Computed values

CsTeF5 in #62
functional: DFT (r2SCAN)
frequency of the strongest IR mode: 421 cm^-1
IIR of the strongest band: 542 km/mol
total integrated IR intensity: 1555 km/mol
largest ωLO among the polar modes: 619 cm^-1